Computed values

At the HSE06 ΔSCF on r²SCAN geometries level, the Va_N–In_Ga center in wurtzite GaN (charge +1, atom: In with 3 N at 2.15 to 2.16 Å, part of the defect) (remark: such values missed their lab check, which had only other elements) shows an In 3d core-level binding energy shift relative to substitutional In on the Ga site in charge state 0 of 0.57 eV.

At the r²SCAN-D4//ωB97X-D3(BJ) level, gaseous Ni(MeCp)F (name: fluoro(methylcyclopentadienyl)nickel) (remark: the singlet is spin-contaminated, so the true gap is probably about twice this) shows a singlet–triplet electronic energy gap (E_S − E_T) of 0.41 eV.

At the ωB97M-V/SMD//B3LYP-D4 level, aqueous B-O scission with H3PO4 as the etching species (B(OH)2-OB(OH)2 cluster for B2O3) (associative attack at 1 molar etchant, with 3 more water molecules included explicitly) (remark: this method missed its lab check) shows a maximum Gibbs energy rise from the reactants or any minimum to a later transition state at 25 °C of 45.7 kJ mol⁻¹, a log10 k (Eyring, per bond, k in s⁻¹, 25 °C, 1 M etchant) of 4.8 and a dilute-limit log k at 25 °C (k = second-order Eyring rate constant per bond in M⁻¹ s⁻¹) of 4.8.

At the r²SCAN on r²SCAN+rVV10 geometries level, a surface Si atom (bonded to 3 N, and to Cl of the adsorbate; 0.3 Å below the adsorbate-free surface's top heavy atom; one of 3 alike) beside intact adsorbed HfCl4 on bare β-Si3N4(0001) (coverage 0.67 per nm²) (remark: the surface is metastable, as it has a lower form; partly dissociated, with a bond stretched by over 18%) shows a Bader charge on Si in the ground state of 3.02 e and a q_Bader(Si) with the core hole (hole charge included) of 2.83 e.

According to DFT-LDA, tetragonal (P42/nmc) ZrO2 co-doped with Gd on 6.25% and Ge on 3.12% of the cation sites, with compensating vacancies on 1.56% of the O sites (fully relaxed Zr29Gd2GeO63 supercell, one special quasi-random structure) (remark: not checked against measurements; 4f levels left out) has a computed band gap (counting any defect levels) of 4.07 eV.

At the LAK on r²SCAN geometries level, a Ga atom (bonded to 5 O; to 6 O without the defect; 2.13 Å from the defect) at an O vacancy (charge +2; the missing O was bonded to 3 In and 1 Ga; nearest metals Ga at 2.1 Å, In at 2.3 Å, In at 2.4 Å, In at 2.8 Å and Zn at 2.9 Å) in amorphous In-Ga-Zn oxide (In:Ga:Zn = 3:2:1) (remark: such values missed their lab check; a learned potential made the glass; includes a lasting rearrangement of the glass) shows a C_Q (e²qQ/h) of ⁷¹Ga of 9.4 MHz.

According to HSE06 hybrid DFT, the C_i defect in monoclinic As2Se3 (remark: a lower state may be missing; a charge may not be stable; this method missed its lab check) has a (−1/0) defect level above the top of the valence band of 1.22 eV, a (−1/0) defect level below the bottom of the conduction band of 0.84 eV, a (−2/−1) defect level above the top of the valence band of 1.43 eV and a (−2/−1) defect level below the bottom of the conduction band of 0.62 eV.

According to BEEF-vdW on rev-vdW-DF2 geometries, an ordered monolayer of the sulfonic acid C18H38O3S (R-SO3H → RSO3* + H*, R = octadecyl, H* on a surface anion) on bare α-Al2O3(0001) (3.41 molecules per nm², 2 per cell) (remark: this kind of calculation missed its lab check; such changes were mostly too negative) has a work function shift ΔΦ on coating (vacuum-level step, excluding band bending) of -0.06 eV.

According to LAK on r²SCAN geometries, an O atom (neighbours In at 2.11 Å (which has 5 O), In at 2.14 Å (5 O), In at 2.14 Å (5 O); 2.38 Å from the defect) at an O vacancy (charge +1; the missing O was bonded to 3 In and 1 Zn; nearest metals Zn at 1.8 Å, In at 2.1 Å, In at 2.2 Å, In at 2.8 Å and Zn at 3.0 Å) in amorphous In-Ga-Zn oxide (In:Ga:Zn = 5:1:3) (remark: not checked against measurements; a learned potential made the glass; it may ionize in a larger cell; this form is never the stable one in HSE06) has an A_iso(¹⁷O) of -65.1 MHz, a principal ¹⁷O HFCC (smallest in magnitude) of -58.9 MHz, a principal ¹⁷O HFCC (middle in magnitude) of -58.9 MHz and a ¹⁷O hyperfine principal value (largest in magnitude) of -77.5 MHz.

According to transition-state theory on rev-vdW-DF2//r²SCAN+rVV10, the reaction [C5H7O2]* + Hf(OtBu)4 → OtBu* + [C5H7O2]Hf(OtBu)3* (Hf(OtBu)4 = tetrakis(tert-butoxo)hafnium) at a full inhibitor layer of acetylacetone (enol) (bound by Hacac + OH* → C5H7O2* + H2O; 3.3 per nm²), less one molecule per cell, on amorphous HfO2 with 6.7 OH per nm² (1.19 nm² cell, gas at 10 Pa) (remark: not checked against measurements; an unconfirmed saddle; crowded by its periodic images; one patch of a glass that a learned potential made; the product can fall back, so it assumes a further step that takes 1 s; with estimated vibrations) has a log10(r_net / s⁻¹) per site at 150 °C, competing reactions neglected of -24.6, a log10(r_net / s⁻¹) per site at 250 °C, competing reactions neglected of -23.9 and a log10(r_net / s⁻¹) per site at 350 °C, competing reactions neglected of -23.5.

At the CCSD(T)//ωB97X-D3(BJ) level, the gas-phase proton-transfer reaction TaCl5 + N2H4 → Ta(NH2NH)Cl4 + HCl (remark: the same calculation in ωB97M-V missed its lab check on activation energies; its basis overbinds saddles with such heavy atoms, so the barrier is probably too low) shows a TS enthalpy at 298 K relative to separated reactants (singlet pathway, step 2 of 2) of -32.5 kJ mol⁻¹.

At the B2GP-PLYP-D3(BJ)//ωB97X-D3(BJ) level, the electron-induced dipolar dissociation of gaseous PS2 into S⁻ and PS⁺ (remark: not checked against measurements) shows a 0 K thermochemical threshold energy of 9.04 eV.